{"formula": "hcp aluminium", "sg": "P63/mmc, #194", "case": "(11-20) surface, 7.1 Å thick film", "xc": "DFT-PBE", "WF [eV]": 4.12, "experiment": "Al (phase not stated): work function 4.41 eV (one particular crystal face)"}
{"formula": "cubic trisodium bismuthide", "case": "(110) surface, 8.1 Å thick film", "xc": "DFT-r2SCAN", "remark": "doubtful", "WF [eV]": 3.58}
{"formula": "ordered Sc0.5In0.5N", "case": "thin (110)-oriented layer, parent-cubic {100} orientation, thickness of about 9 Å, with replacement of the outermost scandium by gallium", "xc": "DFT-PBEsol", "WF [eV]": 4.60}
{"formula": "Pb2CGe", "sg": "R3m, #160", "case": "(11-20) surface, 6.2 Å thick film", "xc": "DFT-PBEsol", "WF [eV]": 3.51}